formula; symmetry; theory; electron density of states mass [m_e]; effective density of conduction states at 300 K [per cm³]; distance to the next conduction band of its spin [eV]; distance to the conduction bottom of the other spin [eV]; hole mass [m_e]; hole density of states mass [m_e]
BaAg2MnV2O8; P-3; r2SCAN+U; 5.4; 3.2e+20; 0.03; 0.06; 11; 11